1. CoNi$_2$Al$_4$ intermetallic (R-3m, rhombohedral), (0001) surface, 6.5 Å slab: SCAN+rVV10 mean density of states in a window of roughly ±0.2 eV centred on E$_F$ 0.294 states/eV per atom
2. Pd$_4$Ag intermetallic (Immm, orthorhombic), (110) surface, 9.0 Å slab: PBEsol mean density of states in a window of roughly ±0.2 eV centred on E$_F$ 1.782 states/eV per atom
3. YIr$_4$Ga$_6$ intermetallic (I-42m, tetragonal), (001) surface, 4.6 Å slab: r2SCAN+SOC work function 4.82 eV
4. Rb$_3$AuSn$_4$ intermetallic (Pmmn, orthorhombic): PBEsol computed widest gap in the density of states around E$_F$ 0.520 eV, computed energy separation between the highest filled and lowest empty states 0.520 eV
5. Cr$_8$Rh intermetallic (I4/mmm, tetragonal): HSE06 computed band-gap energy 0.00 eV
6. calcium mercury bromide (CaHgBr$_2$) (R-3m, rhombohedral), (11-20) surface, 8.3 Å slab: HISS computed lowest direct bandgap 3.361 eV
7. magnesium cadmium zinc oxide (MgCdZn$_4$O$_6$) (C2/m, monoclinic): r²SCAN hole eff. mass (directional harmonic avg.) 1.007 m_e
8. YNi$_4$Cu$_8$ intermetallic (C2/m, monoclinic), neutral antisite nickel on the copper sublattice (NiCu) (14-fold site), cell size N$_{atoms}$ = 26: r²SCAN mean density of states in a window of roughly ±0.4 eV centred on E$_F$ 0.637 states/eV per atom
9. Ta$_2$Cr intermetallic (I4/mmm, tetragonal), substitutional titanium impurity at the chromium site (TiCr), substitution level 1/9: r²SCAN lattice constant a 3.142 angstrom, c 9.742 angstrom, ⟨d$_{NN}$⟩ (dopant site, 8-fold coordination) 2.735 angstrom, change in average atomic volume 1.269 %
10. Sn$_5$GeSe$_{12}$ (C2, monoclinic): PBEsol energy relative to the composition-weighted average of GeSe$_2$ and SnSe$_2$ in their Fdd2 forms 2.947 meV/atom, hole eff. mass (directional harmonic avg.) 2.044 m_e
11. mercury vanadium oxide (HgVO$_3$) (P-1, triclinic), 2D sheet, 1L: HSE06+D3(BJ) IP 8.32 eV
12. lithium indium bismuth selenide (LiIn$_2$BiSe$_2$) (I-4m2, tetragonal): PBEsol polycrystalline shear modulus in the Voigt-Reuss-Hill approximation 13.11 GPa, E$_{Hill}$ 34.64 GPa, elastic stiffness constant C$_{11}$ 62.49 GPa, elastic stiffness constant C$_{12}$ 21.96 GPa, elastic stiffness constant C$_{13}$ 26.86 GPa, elastic stiffness constant C$_{33}$ 31.60 GPa
13. LaPd$_4$Al intermetallic (Cmmm, orthorhombic), substitutional barium impurity at the lanthanum site (BaLa), substitution level 1/6: HSE06 mean density of states in a window of roughly ±0.4 eV centred on E$_F$ 0.260 states/eV per atom
14. TaWCr$_2$ intermetallic (Fm-3m, cubic), (110) surface, 4.3 Å slab: HSE03+SOC (remark: doubtful: it includes the strain energy of another functional's geometry) γ$_{surf}$ 3.37 J m-2
15. Cd$_6$S$_4$SeTe (P1, triclinic), substitutional zinc impurity at the cadmium site (ZnCd) (next to 3 S and 1 Se), substitution level 1/24: LDA (remark: doubtful: it includes the strain energy of another functional's geometry) energy of substitution -0.19 eV
16. Ti2Ag (I4/mmm), Bi substituting for Ag, 1 in 9: r2SCAN+SOC energy of substitution 0.20 eV